Simulation summary

compound & system & theory & remark & result \\
\hline
bare Co(0001) surface & reaction MoCl5 → MoCl4* + Cl* at a full inhibitor layer of butanethiol (bound by BuSH → C4H9S* + ½ H2; 6.1 per nm²), 1.47 nm² cell, gas at 10 Pa & transition-state theory on r2SCAN+rVV10 & not checked against measurements; a surface atom is drawn up, over an unknown barrier; from a constrained structure, not a true saddle; the adsorbed precursor is ionized, so this holds only at about one per cell; the final products' energy is unknown; with estimated vibrations & log₁₀ of the net reaction rate per surface site (s⁻¹) at 250 °C, side reactions ignored -15.0; log₁₀ of the net reaction rate per surface site (s⁻¹) at 400 °C, side reactions ignored -11.9; log₁₀ of the net reaction rate per surface site (s⁻¹) at 550 °C, side reactions ignored -9.8 \\
dimerized Si(100)-(2×1) slab bearing one NH₂ per dimer along one side of the row and one H per dimer along the other & reaction Si-H* + MoCl5 → Si-Cl* + MoHCl4, 1.18 nm² cell, gas at 10 Pa & transition-state theory on optB88-vdW//r2SCAN+rVV10 & r2SCAN+rVV10 missed its lab check on sticking probabilities; includes a rearrangement of the surface; the adsorbed molecule has a nearly broken bond; with estimated vibrations & log₁₀ of the net reaction rate per surface site (s⁻¹) at 150 °C, side reactions ignored 0.0; log₁₀ of the net reaction rate per surface site (s⁻¹) at 250 °C, side reactions ignored 2.2; log₁₀ of the net reaction rate per surface site (s⁻¹) at 350 °C, side reactions ignored 3.2; log₁₀ of the net reaction rate per surface site (s⁻¹) at 450 °C, side reactions ignored 2.7 \\
m-HfO₂(1̄11) with surface hydroxyls present as bridging OH (2.3 nm⁻²) and terminal OH (2.3 nm⁻²) & reaction O-H* + RuCp2 → O-Ru(C5H5)* + CpH (RuCp2 = bis(cyclopentadienyl)ruthenium), 1.31 nm² cell, gas at 10 Pa & transition-state theory on HSE06-D3(BJ)//r2SCAN+rVV10 & r2SCAN+rVV10 missed its lab check on sticking probabilities; an upper limit; the reference surface relaxed to a lower form & log₁₀ of the net reaction rate per surface site (s⁻¹) at 150 °C, side reactions ignored -14.4; log₁₀ of the net reaction rate per surface site (s⁻¹) at 250 °C, side reactions ignored -11.7; log₁₀ of the net reaction rate per surface site (s⁻¹) at 350 °C, side reactions ignored -9.9; log₁₀ of the net reaction rate per surface site (s⁻¹) at 450 °C, side reactions ignored -8.5 \\
bare Ru(0001) surface & reaction Ru(EtCp)2 → C14H17Ru* + H* (by C-H scission; Ru(EtCp)2 = bis(ethylcyclopentadienyl)ruthenium) at a full inhibitor layer of phenylphosphonic acid (bound by PhPO3H2 → PC6H6O3* + ½ H2; 1.9 per nm²), 1.57 nm² cell, gas at 10 Pa & transition-state theory on optB88-vdW//r2SCAN+rVV10 & not checked against measurements; assumes that the H is carried off; with estimated vibrations & log₁₀ of the net reaction rate per surface site (s⁻¹) at 150 °C, side reactions ignored -8.6; log₁₀ of the net reaction rate per surface site (s⁻¹) at 250 °C, side reactions ignored -7.1; log₁₀ of the net reaction rate per surface site (s⁻¹) at 350 °C, side reactions ignored -6.2 \\
bare TiN(100) slab & reaction Mo(CO)6 → Mo(CO)5* + CO* at a full inhibitor layer of pyrrole (bound by pyrrole → C4H4N* + ½ H2; 3.9 per nm²), 1.78 nm² cell, gas at 10 Pa & transition-state theory on optB88-vdW//r2SCAN+rVV10 & not checked against measurements; from a constrained structure, not a true saddle; the inhibitors move aside, over an unknown barrier; the product can fall back, so it assumes a further step that takes 1 s; with estimated vibrations & log₁₀ of the net reaction rate per surface site (s⁻¹) at 150 °C, side reactions ignored -20.2; log₁₀ of the net reaction rate per surface site (s⁻¹) at 250 °C, side reactions ignored -18.1; log₁₀ of the net reaction rate per surface site (s⁻¹) at 350 °C, side reactions ignored -17.7 \\
bare Mo(110) surface & reaction Mo(CO)6 → Mo(CO)5* + CO* at a full inhibitor layer of hexanethiol (bound by HexSH → C6H13S* + ½ H2; 5.9 per nm²), 1.54 nm² cell, gas at 10 Pa & transition-state theory on optB88-vdW//r2SCAN+rVV10 & not checked against measurements; a structure isn't fully relaxed; from a constrained structure, not a true saddle; the final products' energy is unknown; the inhibitors move aside, over an unknown barrier; the top may be a constrained point on the way into the layer; with estimated vibrations & log₁₀ of the net reaction rate per surface site (s⁻¹) at 150 °C, side reactions ignored -59.6; log₁₀ of the net reaction rate per surface site (s⁻¹) at 250 °C, side reactions ignored -48.3; log₁₀ of the net reaction rate per surface site (s⁻¹) at 350 °C, side reactions ignored -40.6 \\
disordered RuO2 layer on Ru(0001), with 3.8 OH per nm² (a model of ruthenium's native oxide) & reaction [C4H9S]* + Hf(NMe2)4 → NMe2* + [C4H9S]Hf(NMe2)3 (Hf(NMe2)4 = tetrakis(dimethylamido)hafnium) at a full inhibitor layer of butanethiol (bound by BuSH + OH* → C4H9S* + H2O; 3.8 per nm²), less one molecule per cell,, 1.57 nm² cell, gas at 10 Pa & transition-state theory on r2SCAN+rVV10 & not checked against measurements; from a constrained structure, not a true saddle; its electronic state is in doubt; one patch of a glass that a learned potential made; the reference layer relaxed to a lower form; the separated products may be too high; the true top may be higher; with estimated vibrations & log₁₀ of the net reaction rate per surface site (s⁻¹) at 150 °C, side reactions ignored -7.7; log₁₀ of the net reaction rate per surface site (s⁻¹) at 250 °C, side reactions ignored -5.6; log₁₀ of the net reaction rate per surface site (s⁻¹) at 350 °C, side reactions ignored -4.2 \\
bare Cu(111) & reaction Hf(MeCp)2Me2 → C14H19Hf* + H* (by C-H scission; Hf(MeCp)2Me2 = dimethylbis(methylcyclopentadienyl)hafnium) at a full inhibitor layer of butanethiol (bound by BuSH → C4H9S* + ½ H2; 6.1 per nm²), less one molecule per cell,, 1.48 nm² cell, gas at 10 Pa & transition-state theory on rev-vdW-DF2//r2SCAN+rVV10 & not checked against measurements; a product has no bond to the surface, and might desorb; an unconfirmed saddle; assumes that the H is carried off; with estimated vibrations & log₁₀ of the net reaction rate per surface site (s⁻¹) at 150 °C, side reactions ignored -30.7; log₁₀ of the net reaction rate per surface site (s⁻¹) at 250 °C, side reactions ignored -24.9; log₁₀ of the net reaction rate per surface site (s⁻¹) at 350 °C, side reactions ignored -21.0 \\
OH-terminated α-cristobalite SiO₂(101) (single silanols, 4.9 OH/nm²) & reaction Ru(tmm)(CO)3 → Ru(tmm)(CO)2* + CO (Ru(tmm)(CO)3 = tricarbonyl(trimethylenemethane)ruthenium) at a full inhibitor layer of (dimethylamino)trimethylsilane (bound by SiMe3(NMe2) + H* → SiC3H9* + C2H7N; 2.5 per nm²), less one molecule per cell,, 1.63 nm² cell, gas at 10 Pa & transition-state theory on rev-vdW-DF2//r2SCAN+rVV10 & not checked against measurements; with estimated vibrations & log₁₀ of the net reaction rate per surface site (s⁻¹) at 150 °C, side reactions ignored -15.7; log₁₀ of the net reaction rate per surface site (s⁻¹) at 250 °C, side reactions ignored -12.7; log₁₀ of the net reaction rate per surface site (s⁻¹) at 350 °C, side reactions ignored -10.6 \\
hydroxylated rutile SnO₂(110) (4.7 terminal and 4.7 bridging OH per nm²) & reaction O-H* + Ru(tmm)(CO)3 → O-Ru(CO)3(tmm·H)* (Ru(tmm)(CO)3 = tricarbonyl(trimethylenemethane)ruthenium) at a full inhibitor layer of (dimethylamino)trimethylsilane (bound by SiMe3(NMe2) + H* → SiC3H9* + C2H7N; 2.3 per nm²), less one molecule per cell,, 1.29 nm² cell, gas at 10 Pa & transition-state theory on optB88-vdW//r2SCAN+rVV10 & not checked against measurements; sensitive to the slab's thickness; the product can fall back, so it assumes a further step that takes 1 s; with estimated vibrations & log₁₀ of the net reaction rate per surface site (s⁻¹) at 150 °C, side reactions ignored -6.3; log₁₀ of the net reaction rate per surface site (s⁻¹) at 250 °C, side reactions ignored -7.2; log₁₀ of the net reaction rate per surface site (s⁻¹) at 350 °C, side reactions ignored -8.3 \\
β-Si3N4(0001) with 6.0 Si-H and 6.0 NH per nm² & reaction Si-H* + MoCl5 → Si-Cl* + MoHCl4, 1.50 nm² cell, gas at 10 Pa & transition-state theory on r2SCAN+rVV10 & this method missed its lab check on sticking probabilities; includes a rearrangement of the surface; the adsorbed molecule has a nearly broken bond; with estimated vibrations & log₁₀ of the net reaction rate per surface site (s⁻¹) at 150 °C, side reactions ignored -5.8; log₁₀ of the net reaction rate per surface site (s⁻¹) at 250 °C, side reactions ignored -5.0; log₁₀ of the net reaction rate per surface site (s⁻¹) at 350 °C, side reactions ignored -4.4; log₁₀ of the net reaction rate per surface site (s⁻¹) at 450 °C, side reactions ignored -4.0 \\
θ-TaN(0001) terminated by a full layer of NH at the next N sites & reaction N-H* + MoO2Cl2 → N-MoOCl2(OH)*, 0.89 nm² cell, gas at 10 Pa & transition-state theory on r2SCAN+rVV10 & this method missed its lab check on sticking probabilities; a structure isn't fully relaxed; crowded by its periodic images; its electronic state is in doubt; the adsorbed molecule is an ion; the product can fall back, so it assumes a further step that takes 1 s & log₁₀ of the net reaction rate per surface site (s⁻¹) at 150 °C, side reactions ignored -0.1; log₁₀ of the net reaction rate per surface site (s⁻¹) at 250 °C, side reactions ignored -0.1; log₁₀ of the net reaction rate per surface site (s⁻¹) at 350 °C, side reactions ignored -1.4; log₁₀ of the net reaction rate per surface site (s⁻¹) at 450 °C, side reactions ignored -3.0 \\
amorphous Ta₂O₅ with 4.7 OH per nm² after RuCpEt(CO)2 chemisorption by O-H* + RuCpEt(CO)2 → O-Ru(C₅H₅)(CO)₂* + C₂H₆ & reaction Ru(C5H5)(CO)2* + H2 → RuH(CO)2* + CpH, 1.27 nm² cell, gas at 10 Pa & transition-state theory on rev-vdW-DF2//r2SCAN+rVV10 & not checked against measurements; a higher saddle may lie on the way; one patch of a glass that a learned potential made; other bonds change too; the slab has a lower form & log₁₀ of the net reaction rate per surface site (s⁻¹) at 150 °C, side reactions ignored -12.8; log₁₀ of the net reaction rate per surface site (s⁻¹) at 250 °C, side reactions ignored -9.9; log₁₀ of the net reaction rate per surface site (s⁻¹) at 350 °C, side reactions ignored -8.0; log₁₀ of the net reaction rate per surface site (s⁻¹) at 450 °C, side reactions ignored -6.5 \\
Si₀.₅Ge₀.₅(100) with OH on each dimer's Si and H on its Ge, on alternate sides of the row & reaction MoCl5 → MoCl4* + Cl* (opening one of the surface's Si-Ge bonds), 1.22 nm² cell, gas at 10 Pa & transition-state theory on optB88-vdW//r2SCAN+rVV10 & r2SCAN+rVV10 missed its lab check on sticking probabilities; one random arrangement of the alloy; the product can fall back, so it assumes a further step that takes 1 s; with estimated vibrations & log₁₀ of the net reaction rate per surface site (s⁻¹) at 150 °C, side reactions ignored -0.4; log₁₀ of the net reaction rate per surface site (s⁻¹) at 250 °C, side reactions ignored 2.0; log₁₀ of the net reaction rate per surface site (s⁻¹) at 350 °C, side reactions ignored 2.1; log₁₀ of the net reaction rate per surface site (s⁻¹) at 450 °C, side reactions ignored 0.0 \\
bare W(110) surface & reaction HfCp(NMe2)3 → Hf(C5H5)(NMe2)2* + NMe2* (HfCp(NMe2)3 = (cyclopentadienyl)tris(dimethylamido)hafnium) at a full inhibitor layer of butanethiol (bound by BuSH → C4H9S* + ½ H2; 6.1 per nm²), less one molecule per cell,, 1.48 nm² cell, gas at 10 Pa & transition-state theory on optB88-vdW//r2SCAN+rVV10 & not checked against measurements; from a constrained structure, not a true saddle; the final products' energy is unknown; the reference layer relaxed to a lower form; with estimated vibrations & log₁₀ of the net reaction rate per surface site (s⁻¹) at 150 °C, side reactions ignored -68.6; log₁₀ of the net reaction rate per surface site (s⁻¹) at 250 °C, side reactions ignored -56.8; log₁₀ of the net reaction rate per surface site (s⁻¹) at 350 °C, side reactions ignored -48.8 \\
wurtzite CoO(0001) with 5.7 bridging OH per nm² (a model of native cobalt oxide) & reaction SiMe2(NMe2)2 → SiMe2(NMe2)* + NMe2* (SiMe2(NMe2)2 = bis(dimethylamino)dimethylsilane), 1.40 nm² cell, gas at 10 Pa & transition-state theory on rev-vdW-DF2//r2SCAN+rVV10 & this method missed its lab check on sticking probabilities; includes a rearrangement of the surface; the product can fall back, so it assumes a further step that takes 1 s; this method nearly closes the oxide's gap & log₁₀ of the net reaction rate per surface site (s⁻¹) at 150 °C, side reactions ignored -3.5; log₁₀ of the net reaction rate per surface site (s⁻¹) at 250 °C, side reactions ignored -3.6; log₁₀ of the net reaction rate per surface site (s⁻¹) at 350 °C, side reactions ignored -5.1; log₁₀ of the net reaction rate per surface site (s⁻¹) at 450 °C, side reactions ignored -6.4 \\
hydroxylated hexagonal La₂O₃(0001) (10.0 OH/nm²) & reaction [C6H6N]* + HfCl4 → Cl* + [C6H6N]HfCl3 at a full inhibitor layer of aniline (bound by aniline + OH* → C6H6N* + H2O; 3.3 per nm²), 1.20 nm² cell, gas at 10 Pa & transition-state theory on rev-vdW-DF2//r2SCAN+rVV10 & not checked against measurements; from a constrained structure, not a true saddle; in the adsorbed product the ligand only bridges to the surface; other bonds change too; the constraint may raise the top; the products lie above the transition state; the slab has a lower form; the surface has many forms, and lower ones may exist; with estimated vibrations & log₁₀ of the net reaction rate per surface site (s⁻¹) at 150 °C, side reactions ignored -1.5; log₁₀ of the net reaction rate per surface site (s⁻¹) at 250 °C, side reactions ignored -1.7; log₁₀ of the net reaction rate per surface site (s⁻¹) at 350 °C, side reactions ignored -1.7 \\
amorphous Al₂O₃ with 7.2 OH/nm² & reaction [C8H17O3P]H* + MoO2Cl2 → [C8H17O3P]MoO2Cl* + HCl at a full inhibitor layer of octylphosphonic acid (bound by OctPO3H2 → OctPO3H2*; 4.5 per nm²), less one molecule per cell,, 1.11 nm² cell, gas at 10 Pa & transition-state theory on rev-vdW-DF2//r2SCAN+rVV10 & not checked against measurements; a chelated product may be lower; from a constrained structure, not a true saddle; one patch of a glass that a learned potential made; the products lie above the transition state; the reference layer relaxed to a lower form; the slab has a lower form; with estimated vibrations & log₁₀ of the net reaction rate per surface site (s⁻¹) at 250 °C, side reactions ignored -1.2; log₁₀ of the net reaction rate per surface site (s⁻¹) at 400 °C, side reactions ignored -0.6; log₁₀ of the net reaction rate per surface site (s⁻¹) at 550 °C, side reactions ignored -0.2 \\